| Compound | Symmetry | Case | Theory | Calculated energy gap [eV] |
|---|---|---|---|---|
| tetragonal CuInSiS$_{4}$ | #82 | - | r2SCAN+D4 | 1.94 |
| In2Ga3AsP4 | R3m | - | PBEsol | 0.23 |
| tetragonal IrGe$_{2}$ | #140 | - | HSE06 | 0.00 |
| trigonal ordered PtS$_{0.75}$Se$_{0.5}$Te$_{0.75}$ | #156 | - | HISS | 0.00 |
| trigonal ordered Ba$_{0.5}$Sr$_{0.5}$CaOS | #156 | - | LC-ωPBE | 9.31 |
| orthorhombic MoAl | #51 | with the lattice vectors of MoPt | LDA | 0.00 |
| orthorhombic LaMn$_{2}$Ge$_{2}$N | #65 | biaxial ε$_{∥}$ = +2%, (001) plane | HSE06 | 0.00 |
| monoclinic K$_{2}$ScInO$_{4}$ | #10 | - | HSE06 | 4.50 |